B3LYP-D4/C-PCM gives the second intermediate along the pathway by which HF breaks the Y–O bond of Y(OH)F(H2O)-OY(OH)2(H2O) (a cluster representing Y2O3) in water (3 further explicit waters, etchant at 1 mol/L, a path on which the metal first binds the new group; at this point: with the bond whole and a new group other than water on the metal) an Y–O distance to the leaving group of 2.560 Å.

B3LYP-D4/C-PCM predicts that the second activated complex formed when an aqueous HF2⁻ ion cleaves the yttrium–oxygen bond of the Y2O3 model compound Y(OH)F(H2O)-OY(OH)2(H2O) (3 further explicit waters, etchant at 1 mol/L, a path on which the metal first binds the new group; at this point: Y-F forms) has an Y–O distance to the leaving group of 2.296 Å, an imaginary frequency (absolute value) of 94 cm-1, a d(Y–F) of the forming bond of 3.277 Å and a ∠(forming bond, bond to LG) of 86 °.

B3LYP-D4/C-PCM gives the first intermediate in the aqueous cleavage of the Y-O bond of Y(OH)2(H2O)-OY(OH)2(H2O) (a cluster model of Y2O3) by H3PO4 (3 further explicit waters, etchant at 1 mol/L, a path on which the metal first binds the new group; at this point: with the bond whole and a new group other than water on the metal) an Y–O distance to the leaving group of 2.253 Å.

B3LYP-D4/C-PCM predicts that the intermediate in the aqueous cleavage of the Y-O bond of Y(OH)F(H2O)-OY(OH)2(H2O) (a cluster model of Y2O3) by H2O2 (keeping its O-O bond) (3 further explicit waters, etchant at 1 mol/L, a path on which the metal first binds the new group; at this point: with the bond whole and a new group other than water on the metal) has an Y–O distance to the leaving group of 2.309 Å.